Pa-Ni-Bi compound Pa2NiBi4 (P-4m2, tetragonal) / r2SCAN+rVV10 / ΔHf: -0.3 eV/atom